First-principles data

ωB97M-V/SMD//B3LYP-D4 run on aqueous cleavage of the Si-C bond of SiF3-CH2SiH3 (a cluster model of SiC or SiCO) by OH⁻ with N(CH3)4⁺, 1 M pre-complexed etchant, +3 explicit H2O, associative route (remark: this method missed its lab check; no saddle was found, so a constrained structure stands in for it) finished: electronic energy of TS1 (Si–O bond formation and H transfer) relative to the separated reactants = -24.6 kJ/mol